Computed values

Ba3Hf2TiP6 (C2/m) was studied in PET-MAD-S 1.6 (machine-learned potential), where its v_t (polycrystal) equals 2.948 km s⁻¹ and its Θ_D (elastic) equals 337.0 K.
Within AM05, orthorhombic Hg2Pb5S6Se (Imm2) is found to have a hole effective mass (harmonic mean over directions) of 0.874 mₑ.
Within HSE06+D3(BJ), triclinic Sc2AsPSe8 (P1) (constrained to the Au2AsPSe8 lattice) is found to have a calculated E_gap of 0.7 eV.
trigonal Li2SiF6 (P-31m) (constrained to the Li2TiF6 lattice) was studied in r2SCAN, where its calculated E_gap equals 9.0 eV.